Formula, Space group, Case, Functional, Remark, Result
Cu₂ScAlO₄, C2/m, -0.5% uniaxial strain along [010], PET-OMat-S+D3(BJ) (machine-learned potential), -, total energy per atom referenced to zero strain 0.178 meV per atom; applied uniaxial stress (σ > 0 for tension) -1.017 GPa
B2 LuAu, Pm-3m, -, PET-MAD-S 1.6 (machine-learned potential), without LO-TO splitting, ω_max(Γ) 85 cm^-1
Ti₃PdSi₄, Pm, -, PBEsol, -, heat of formation -0.64 eV per atom
Al₂B₂N₃As, R3m, at 1 GPa, rev-vdW-DF2, -, unit cell dimension a 2.765 Å; lattice parameter c 37.55 Å; calculated density 3.858 g/cm^3; mean NN distance 1.750 Å